Simulation summary

- CuMoTiZr (F-43m): r2SCAN mean density of states in a window of roughly ±0.4 eV centred on E<sub>F</sub> 0.740 states/eV per atom
- La4AsPSe2 (C2): PBEsol formation energy from the elements -1.85 eV atom⁻¹
- ScAgCuAl (F-43m): r2SCAN mean density of states in a window of roughly ±0.4 eV centred on E<sub>F</sub> 0.377 states/eV per atom
- ordered Ta<sub>0.25</sub>Nb<sub>0.75</sub>Sn<sub>2</sub> (P422): r2SCAN volume per atom 22.4 Å³ per atom
- YRh2As2 (P4/nmm), (100) surface, 6.2 Å film: PBEsol surface formation energy 1.28 J m-2
- CaO<sub>4</sub>Ru (I4<sub>1</sub>/amd), sodium substitutional on calcium (Na<sub>Ca</sub>), 1 out of 6: r2SCAN (remark: doubtful) total spin moment per cell 0.005 μ_B, max. atomic spin moment m<sub>s</sub> 0.875 μ_B
- ordered TaNiGe<sub>0.5</sub>Si<sub>0.5</sub> (Pmc2<sub>1</sub>): HSE06 (remark: doubtful: it includes the strain energy of another functional's geometry) formation energy from the elements -0.63 eV atom⁻¹
- CoFe<sub>7</sub> (Fmmm): r2SCAN (remark: doubtful: it relaxed to a cell whose proportions differ from the given one's by over 8%) formation energy from the elements 0.03 eV atom⁻¹
- K2NiF4-type Ba<sub>2</sub>O<sub>4</sub>Zr, (100) facet, t<sub>film</sub> = 4.2 Å: WC VBM depth below vacuum 3.53 eV
- Ti3MoGa2 (Cmmm), (100) surface, 8.5 Å film: SG4 workfunction 4.40 eV
- P<sub>4</sub>PdSr<sub>3</sub> (Immm), (010) facet, t<sub>film</sub> = 13.6 Å: PBEsol surface formation energy 0.96 J m-2
- Mg2Cd2SeTe3 (C2), As substituting for Te (site 2 of 3), 1 in 12: DD-r²SCANH calculated largest gap near E<sub>F</sub> 1.194 eV, calculated HOMO-LUMO energy gap ΔE<sub>HL</sub> 1.095 eV, total spin moment per cell 1 μ_B, max. atomic spin moment m<sub>s</sub> 0.303 μ_B
- AgKSe (P4/nmm), lead substitutional on silver (Pb<sub>Ag</sub>), 1 out of 8: r2SCAN lattice parameter along the a axis 4.540 Å, unit-cell parameter c 7.954 Å, ⟨d<sub>NN</sub>⟩ (dopant site, 4-fold coordination) 2.967 Å, relative change in volume per atom 4.882 %
- GaRuSr (P4/nmm), (101) facet, t<sub>film</sub> = 7.5 Å: PBEsol calculated band gap E<sub>g</sub> 0.00 eV
- BaPdSi (P2<sub>1</sub>3), (001) facet, t<sub>film</sub> = 6.6 Å: PBEsol workfunction 3.16 eV
- Ge<sub>2</sub>O<sub>7</sub>Sc<sub>2</sub> (Fd-3m): HSE06+BSE binding energy E<sub>b</sub> of the lowest-energy direct exciton 0.696 eV, spectral position of the lowest-energy bright exciton 5.132 eV, power reflection coefficient at 589 nm 13.05 %, n at 589 nm 2.131 [measured: Ge2O7Sc2 (C2/m): refractive index = 1.847]
- Fe5Co3 (I4/mmm), (100) surface, 7.9 Å film: PBEsol mean density of states in a window of roughly ±0.2 eV centred on E<sub>F</sub> 0.764 states/eV per atom, DOS spin polarization near E<sub>F</sub> -52.88 %, max. atomic spin moment m<sub>s</sub> 2.842 μ_B
- AuGa<sub>2</sub>La (R-3m), silicon substitutional on gallium (Si<sub>Ga</sub>), 1 out of 16: vdW-DF-cx (remark: doubtful: it includes the strain energy of another functional's geometry) energy of substitution 0.01 eV
- B1 InP, silver substitutional on indium (Ag<sub>In</sub>), with 3.7% silver: r²SCAN+SOC (remark: doubtful) mean density of states in a window of roughly ±0.4 eV centred on E<sub>F</sub> 0.387 states/eV per atom
- Co<sub>9</sub>Ta<sub>2</sub>W, (0001)-oriented film, film thickness ~12 Å, {111}-oriented with respect to the parent cubic axes: LDA workfunction 4.91 eV
- ordered Ba<sub>0.5</sub>Ca<sub>0.5</sub>Pb<sub>2</sub> (Pnma): r2SCAN mean bond length at the Ca site for 9-fold coordination 3.495 Å
- As<sub>3</sub>BrO<sub>6</sub>Pb<sub>2</sub> (P2<sub>1</sub>/m), tin substitutional on arsenic (Sn<sub>As</sub>) (site 1 of 3), 1 out of 12: r²SCAN0 (remark: doubtful) calculated largest gap near E<sub>F</sub> 2.586 eV
- LaFI2, Bi substituting for La in a sheet, 1 in 9: r2SCAN lattice parameter along the a axis 4.313 Å, vertical distance between the top and bottom atoms 4.509 Å, ⟨d<sub>NN</sub>⟩ (dopant site, 3-fold coordination) 2.653 Å, ΔA<sub>atom</sub>/A<sub>atom</sub> 0.214 %
- BrSbSr<sub>2</sub> (I4<sub>1</sub>/amd), (001) facet, t<sub>film</sub> = 10.0 Å: HISS+SOC calculated direct gap E<sub>g</sub>,dir 1.845 eV